Calculations on the initial uptake of tricarbonyl(2,3-dimethylbutadiene)ruthenium after the inhibitor (dimethylamino)trimethylsilane (100 Pa; a full layer wherever it stays) on bare Ru(0001) surface versus a methylated amorphous SiO$_{2}$ surface used to model SiOCH, with 2.8 Si-CH$_{3}$ and 1.4 OH per nm² (partial pressure of the precursor: 10 Pa) with transition-state theory on optB88-vdW//r²SCAN+rVV10 (no better than guessing on published processes) (remark: r2SCAN+rVV10 missed its lab check on sticking probabilities; first steps on ideal surfaces, not a film's selectivity; one patch of a glass that a learned potential made; the limits are for a further step that takes 1 s or no time; the slab may have a lower form; this approach missed its lab check on selectivity; uptake on Ru(0001) is rough; uptake on SiOCH is rough) yield a lower limit of log10 of the uptake rate on Ru(0001) over that on SiOCH (250 °C) of 4.5, a lower limit of log10 of the uptake rate on Ru(0001) over that on SiOCH (350 °C) of 3.7, a upper limit of log10 of the uptake rate on Ru(0001) over that on SiOCH (250 °C) of 7.4 and a upper limit of log10 of the uptake rate on Ru(0001) over that on SiOCH (350 °C) of 8.3.